First-principles data

otherwise H-terminated GaN(0001), reaction AlCH3(g) + NH2* → NH(AlH(CH3))* (insertion in a surface bond) at a surface Ga atom, θ_H = 0.75 ML, neighbouring Ga site occupied by H, cell area 1.05 nm² by r2SCAN+rVV10 (remark: the surface rearranged as it relaxed) => length of the new Al-N bond in the product 1.78 Å, length of the new Al-H bond in the product 1.82 Å